TiV₂GaC₂(0001) (P6₃/mmc)
functional: r2SCAN meta-GGA
surface energy: 2.47 J/m²

Pd5B (P21/c), (100) surface
functional: r2SCAN meta-GGA
surface energy: 1.72 J/m²

Ca₃Au₂Bi₂(111) (Cmmm)
functional: DFT (PBEsol)
surface energy: 0.64 J/m²

La₃SnTe₂(131) (C2/c)
functional: r2SCAN+rVV10
surface energy: 0.66 J/m²